DFT results

Calculations on a surface Mo atom (bonded to 10 Mo, and to O and Mo of the adsorbate; level with the adsorbate-free surface's top heavy atom; one of 3 alike) beside the adsorbed product of the step MoO2Cl* → MoO2* + Cl* (earlier: MoO2Cl2 dissociates at its bond to Cl) on pristine molybdenum (110) substrate (areal coverage of 0.89 per square nanometer) with r²SCAN ΔSCF on r²SCAN+rVV10 geometries (remark: its lab check passed, but had no case like this; the product may have lower forms) yield a core-level Mo 3d5/2 binding energy (from the Fermi level, calibrated to one measured line) of 227.85 eV, a core-level Mo 3d5/2 binding-energy shift (relative to the substrate's own line) of -0.05 eV, an initial-state part of the Mo 3d5/2 shift (relative to the substrate's own line) of -0.05 eV and a final-state (screening) part of the Mo 3d5/2 shift (relative to the substrate's own line) of 0.00 eV.